## PbAl2ZrO6 [I-42m, tetragonal], at 10 GPa
CHGNet 0.3.0+D3(BJ) (machine-learned potential) results
volume: 10.0 Å³/atom

## LaTaO4 [P21/c, monoclinic]
DFT (PBEsol) results
remark: doubtful
mean electron effective mass: 0.63 m_e